First-principles data

Crystal; System; Method; Remark; Result
Ge(100)-(2×1), with one H on each dimer atom; etch step (*Ge)2(*GeH)Ge(OH) + HF(g) → (*Ge)(*GeH)GeF(OH) + *GeH (HF breaking the Ge-Ge back bond), 1.28 nm² cell; HSE06-D3(BJ)//r2SCAN+rVV10; not checked against measurements; "E_ads = E(surface + reactant) − E(surface) − E(reactant) -0.60 eV; E_rxn (product minus isolated reactants) 0.23 eV"
OH-terminated α-cristobalite SiO2(101) with 4.9 OH nm⁻² as single silanols; "reaction O-AlBr2* + NH3 → O-AlBr(NH2)* + HBr (co-reactant's ligand exchange; following O-H* + AlBr3 → O-AlBr2* + HBr; the grafted Al is bonded to one O and one OH of the surface), in-plane supercell area of 1.63 nm²"; rev-vdW-DF2//r2SCAN+rVV10; "not checked against measurements; includes a rearrangement of the surface"; E(pre-reaction complex) − E(surface) − E(gas-phase reactant) -1.15 eV
otherwise H-covered 3C-SiC(001)-2×1; reaction SiH2(g) + CH3* → CH2(SiH3)* (insertion in a surface bond) at a surface Si atom, a neighbouring Si bears H, 1.52 nm² cell; RPBE//r2SCAN+rVV10; "not checked against measurements; a structure isn't fully relaxed"; "adsorption energy before reaction, E(adsorbed) − E(separated) 0.00 eV; energy change on going from the separated reactants to the product -2.09 eV"
NH2/NH-terminated β-Si3N4(0001) (6.0 and 6.0 nm⁻², respectively); "reaction Si-N-H* + BCl3 → Si-N-BCl2* + HCl (next cycle's ligand exchange; following N-H* + SiCl4 → N-SiCl3* + HCl and then N-SiCl3* + NH3 → N-SiCl2(NH2)* + HCl and then N-SiCl2(NH2)* + NH3 → N-SiCl(NH2)2* + HCl and then N-SiCl(NH2)2* + NH3 → N-Si(NH2)3* + HCl; the grafted Si is bonded to one NH of the surface), in-plane supercell area of 1.50 nm²"; rev-vdW-DF2//r2SCAN+rVV10; not checked against measurements; "E(pre-reaction complex) − E(surface) − E(gas-phase reactant) -1.70 eV; reaction energy after byproduct desorption, relative to the separated reactants -0.59 eV; reaction energy ΔE at the best site sampled, with reactants and products at infinite separation -0.77 eV; ΔE (separated reactants → adsorbed products, before desorption) -0.87 eV; ΔE for desorption of the volatile product 0.28 eV"
unpassivated clean GaN(10-10) surface; "reaction Ga(CH3)3(g) → Ga(CH3)2* + CH3* (dissociative adsorption; Ga(CH3)2 goes to the N atom and CH3 to the Ga atom) at two top atoms that face each other across a trough (bare Ga and bare N), A = 1.32 nm² per surface cell"; ωB97M-V//r2SCAN+rVV10; not checked against measurements; "adsorption energy before reaction, E(adsorbed) − E(separated) -1.75 eV; energy change on going from the separated reactants to the product -2.06 eV"
Si(111):CH3 (one CH3 bound to each first-layer Si); etch step (*Si)3Si(CH3) + HCl(g) → (*Si)3SiCl + CH4(g) (HCl replacing CH3), simulation cell of 1.15 nm²; RPBE//r2SCAN+rVV10; not checked against measurements; "E_ads = E(surface + reactant) − E(surface) − E(reactant) 0.03 eV; reaction energy ΔE_r (free reactants → free products) -1.31 eV; energy of the adsorbed products relative to the separated reactants -1.26 eV; energy required to desorb the volatile reaction product -0.05 eV"
fivefold-coordinated site on GaF3(01-12); ligand transfer F* + GeCl4 → Cl* + GeFCl3, which hands Cl to a top Ga atom (originally bonded to 5 F), surface area of 2.01 nm² per cell; r2SCAN+rVV10; not checked against measurements; "E_ads of the reactant prior to reaction (more negative = stronger binding) -0.81 eV; reaction energy before product desorption, relative to the separated reactants -0.83 eV"
bare amorphous HfO2; etch step SOCl2(g) → Cl (on 1 Hf) + SOCl (on 1 Hf and 1 O), with the surface's O-Hf formed, and Hf-O parted (SOCl2 breaking its S-Cl bond), 1.19 nm² cell; ωB97M-V//r2SCAN+rVV10; "not checked against measurements; one patch of a glass that a learned potential made"; "E_ads of the reactant prior to reaction (more negative = stronger binding) -1.44 eV; energy change from the separated reactants to the product -3.16 eV"
fluorinated β-Ga2O3(010) with 11.6 F/nm²; ligand transfer F* + PCl3 → Cl* + PFCl2, which hands Cl to a top Ga atom (originally bonded to 3 F and 2 O), surface area of 1.37 nm² per cell; ωB97M-V//r2SCAN+rVV10; "not checked against measurements; the surface is metastable, as it has a lower form"; "E_ads of the reactant prior to reaction (more negative = stronger binding) -0.82 eV; reaction energy ΔE = E(separated products) − E(separated reactants) -0.59 eV; reaction energy before product desorption, relative to the separated reactants -1.20 eV; desorption energy of the gaseous reaction product 0.61 eV; energy of reaction from isolated reactants to desorbed products, with the surface in its most stable structure found -0.73 eV"
a-Si2N2O (1.7 NH2 nm⁻², 3.4 OH nm⁻², 3.4 NH nm⁻²); etch step (*N)(*O)2Si(NH2) + HCl(g) → (*N)(*O)SiCl(NH2) + *OH (HCl breaking the Si-O back bond), Si site with initial bond lengths Si-O 1.63, 1.64 Å and Si-N 1.71, 1.72 Å, breaking the 1.63 Å bond, 1.18 nm² cell; rev-vdW-DF2//r2SCAN+rVV10; "not checked against measurements; a proton is already shared or passed in the adsorbed state; one patch of a glass that a learned potential made; one site of one small amorphous model; the surface is metastable, as it has a lower form"; E_ads = E(surface + reactant) − E(surface) − E(reactant) -0.79 eV
chlorinated (0001) face of α-phase Al2O3 with surface densities of 5.1 nm⁻² for terminal Cl and 5.1 nm⁻² for μ-OH; etch step *AlCl + *OH + HF(g) → *AlCl-F + H2O(g) (HF turning OH into H2O), simulation cell of 1.37 nm²; RPBE//r2SCAN+rVV10; not checked against measurements; "E_ads = E(surface + reactant) − E(surface) − E(reactant) -0.05 eV; reaction energy ΔE_r (free reactants → free products) -0.34 eV"
unpassivated clean GaSb(110) surface; "reaction GaCl3(g) → GaCl2* + Cl* (dissociative adsorption; GaCl2 goes to the Sb atom and Cl to the Ga atom) at two bonded surface atoms (bare Ga and bare Sb), A = 1.58 nm² per surface cell"; ωB97M-V//r2SCAN+rVV10; not checked against measurements; "adsorption energy before reaction, E(adsorbed) − E(separated) -2.10 eV; energy change on going from the separated reactants to the product -1.78 eV"
bare InP(110); "etch step *InCl + HCl(g) → *InCl-Cl + H (on 1 P), where Cl is shared with In (HCl splitting its H-Cl bond; once the site has reacted with 1 HCl), 1.47 nm² cell"; r2SCAN+rVV10; not checked against measurements; E_ads of the reactant prior to reaction (more negative = stronger binding) -0.81 eV
Si0.5Ge0.5(100)-(2×1), with one Cl on each dimer atom; etch step (*GeCl)(*Si)2SiCl + Cl(g) → (*Si)2SiCl2 + *GeCl• (Cl• breaking the Si-Ge dimer bond, from the Si side), Si site with starting neighbours Cl 2.05 Å, Si 2.35 Å, Si 2.36 Å, Ge 2.47 Å, cell area 1.22 nm²; r2SCAN+rVV10; "not checked against measurements; one random arrangement of the alloy; without the halogen atom's spin-orbit coupling"; "E_ads of the reactant prior to reaction (more negative = stronger binding) -0.25 eV; energy change from the separated reactants to the product -1.92 eV"
pristine AlAs(001) c(4×4)β; reaction H2(g) → H* + H* (dissociative adsorption) at the two atoms of one dimer (bare As and bare As), dimer in the middle position of its block, in-plane cell area 1.28 nm²; HSE06-D3(BJ)//r2SCAN+rVV10; not checked against measurements; adsorption energy before reaction, E(adsorbed) − E(separated) -0.06 eV
bare Pt(111); reaction CoCp(CO)2 → Co(C5H5)(CO)* + CO* (dissociative adsorption), 1.07 nm² cell; r2SCAN+rVV10; "not checked against measurements; its electronic state is in doubt"; adsorption energy before reaction, E(adsorbed) − E(separated) -3.16 eV